DFT results

AM05 run on CsCl-type CsH (Pm-3m), neutral Cs vacancy, 32-atom cell, Cs-rich (remark: doubtful: it includes the strain energy of another functional's geometry) finished: energy of formation = 2.23 eV
PBEsol run on SnCdTe2 (R-3m), neutral Cd vacancy, supercell size: 28 atoms, reference: pure elements finished: energy of formation = 0.70 eV
PET-OMAD-S (machine-learned potential) run on ZrN (zirconium nitride) (I4/mmm), neutral interstitial H atom, Zr-rich chemical potentials, 32 atoms per supercell, biaxial ε∥ = +3% in (001) finished: energy of formation = 0.99 eV
r²SCAN run on TaTi3Si2Ge2 (Pmmm), neutral Ti vacancy (site 1 of 3), supercell size: 32 atoms, reference: pure elements (remark: doubtful: it includes the strain energy of another functional's geometry) finished: energy of formation = 1.82 eV
revTPSS run on B6As (boron subarsenide) (R-3m), neutral interstitial O atom, 56-atom supercell, As-rich conditions (remark: doubtful: it includes the strain energy of another functional's geometry) finished: energy of formation = -1.06 eV
PET-MAD-S 1.6 (machine-learned potential) run on InGa5As6 (P31m), neutral Ga vacancy (site 2 of 2), supercell size: 36 atoms, reference: pure elements finished: energy of formation = 3.50 eV
MS2 run on Ti4Co7Ge6 (Im-3m), neutral Ti vacancy, supercell size: 34 atoms, reference: pure elements (remark: doubtful: it includes the strain energy of another functional's geometry) finished: energy of formation = 2.71 eV
SCAN run on PbSnSSe (R3m), neutral S-on-Sn antisite, supercell size: 28 atoms, reference: pure elements (remark: doubtful: it includes the strain energy of another functional's geometry) finished: energy of formation = 1.84 eV
SevenNet-0 (machine-learned potential) run on Sr2ZrRuO6 (I4/m), neutral Sr vacancy, supercell size: 30 atoms, reference: pure elements finished: energy of formation = 5.18 eV
r²SCAN run on In2GaP2As (P3m1), neutral In-on-As antisite, 24-atom cell, from the pure elements (remark: doubtful) finished: energy of formation = 2.05 eV
r2SCAN+D3(BJ) run on BiSb3Se3Te3 (Cm), neutral Te vacancy (site 3 of 3), supercell size: 30 atoms, reference: pure elements finished: energy of formation = 1.72 eV
LDA run on ZnS (zinc sulfide) (Cm), neutral Zn vacancy (site 1 of 5), 30-atom supercell, S-rich conditions (remark: doubtful: it includes the strain energy of another functional's geometry) finished: energy of formation = 2.48 eV
PET-OMat-S (machine-learned potential) run on TlI (thallium iodide) (Fm-3m), neutral I vacancy, 32-atom supercell, I-rich conditions finished: energy of formation = 1.91 eV
r²SCAN run on In7AlN8 (P-42m), neutral interstitial H atom, supercell size: 32 atoms, reference: pure elements (remark: doubtful: it includes the strain energy of another functional's geometry) finished: energy of formation = 0.82 eV
PBE run on ScAl3N4 (Pmm2), neutral Sc vacancy, supercell size: 32 atoms, reference: pure elements finished: energy of formation = 8.48 eV
PBE run on MgCdZn2S4 (P3m1), neutral Cd vacancy, supercell size: 32 atoms, reference: pure elements finished: energy of formation = 3.66 eV
TPSS run on BaCd2P2 (P-3m1), neutral Ba vacancy, 30-atom cell, from the pure elements (remark: doubtful: it includes the strain energy of another functional's geometry) finished: energy of formation = 4.81 eV
rev-vdW-DF2 run on WSeTe (P-6m2), neutral Te-on-Se antisite, 24-atom supercell at -0.5% equibiaxial strain parallel to (0001), pure elements as reservoirs finished: energy of formation = 0.72 eV
r²SCAN run on KZnBi (P4/nmm), neutral Bi-on-Zn antisite, supercell size: 24 atoms, reference: pure elements (remark: doubtful) finished: energy of formation = 0.95 eV
PBEsol run on LiAl (lithium aluminide) (R-3m), neutral Li vacancy, Li-rich chemical potentials, 32 atoms per supercell, biaxial ε∥ = +2% in (111) finished: energy of formation = 0.50 eV
PBE run on SnSiC2 (P63mc), neutral Si-on-Sn antisite, 32-atom cell, from the pure elements finished: energy of formation = -2.19 eV
PBE run on SiGe7 (P-43m), neutral Ge vacancy (next to 4 Ge), 64-atom supercell, Ge-rich conditions (remark: doubtful) finished: energy of formation = 2.17 eV
r²SCAN run on BaSr3F8 (Pm-3m), neutral F vacancy, 24-atom cell, from the pure elements finished: energy of formation = 6.89 eV
r²SCAN run on CrO3 (chromium trioxide) (Ama2), neutral Cr vacancy, 32-atom supercell, O-rich conditions (remark: doubtful: it includes the strain energy of another functional's geometry) finished: energy of formation = 2.63 eV
PBE run on InAlO3 (R3c), neutral Al vacancy, supercell size: 40 atoms, reference: pure elements finished: energy of formation = 11.70 eV
r²SCAN run on ScInAl2O6 (R3), neutral In-on-Sc antisite, supercell size: 40 atoms, reference: pure elements finished: energy of formation = 5.02 eV
AM05 run on GaP (R-3m), neutral H interstitial, 28-atom cell, Ga-rich (remark: doubtful: it includes the strain energy of another functional's geometry) finished: energy of formation = 1.49 eV
PET-OMat-S (machine-learned potential) run on HfZrN2 (I4_1/amd), neutral N vacancy, supercell size: 32 atoms, reference: pure elements finished: energy of formation = 3.35 eV
LDA run on Re (rhenium) (P6_3/mmc), neutral vacancy (site 2 of 2), supercell size: 36 atoms, reference: pure elements (remark: doubtful: it includes the strain energy of another functional's geometry) finished: energy of formation = 4.52 eV
PBEsol run on In4AlGaP4As2 (P2), neutral Ga-on-In antisite (site 1 of 2), supercell size: 24 atoms, reference: pure elements finished: energy of formation = -0.26 eV
MACE-MPA-0 (machine-learned potential) run on YSc2AlN4 (R3m), neutral interstitial O atom, supercell size: 32 atoms, reference: pure elements finished: energy of formation = 0.74 eV
SevenNet-0+D3(BJ) (machine-learned potential) run on GaAl5P6 (C222), neutral Al-on-P antisite (next to 3 Al and 1 Ga), supercell size: 24 atoms, reference: pure elements finished: energy of formation = 2.71 eV